Computed values

| Crystal | Symmetry | Method | Result |
|---|---|---|---|
| CaCoIr3Sn2Sb10 | P1, no. 1 | r2SCAN | density 8.79 g/cm^3; energy above the lowest-energy combination of other phases 17 meV per atom; cohesion energy 3.94 eV per atom |
| LiSr2Ac3Al2Ta2O15 | R-3c | r2SCAN | density 8.22 g/cm^3; energy above the lowest-energy combination of other phases 25 meV per atom; cohesion energy 6.66 eV per atom |
| BaSrAg2O4 | P4/mmm | r2SCAN | density 6.64 g/cm^3; energy above the lowest-energy combination of other phases -2 meV per atom; cohesion energy 4.26 eV per atom; DOS at EF 0.15 per eV per atom |
| Ba4ZnGaN4 | Cmmm, no. 65 | optB86b-vdW | density 5.58 g/cm^3; energy above the lowest-energy combination of other phases 43 meV per atom; DOS at EF 0.31 per eV per atom |
| Ni6CrO8 | Immm, no. 71 | r²SCAN+U+rVV10 | density 6.26 g/cm^3; energy above the lowest-energy combination of other phases 80 meV per atom; DOS at EF 0.02 per eV per atom |
| Bi2RuTe4 | R-3m | r²SCAN+rVV10 | density 8.18 g/cm^3; energy above the lowest-energy combination of other phases 198 meV per atom; cohesion energy 3.23 eV per atom |
| MgAl3 | P4/mmm, no. 123 | r2SCAN | density 2.52 g/cm^3; cohesion energy 3.10 eV per atom; DOS at EF 0.371 per eV per atom |
| K2ZnI4 (potassium tetraiodozincate) | P21, no. 4 | r²SCAN+rVV10 | density 3.88 g/cm^3; energy above the lowest-energy combination of other phases -13 meV per atom; cohesion energy 2.60 eV per atom |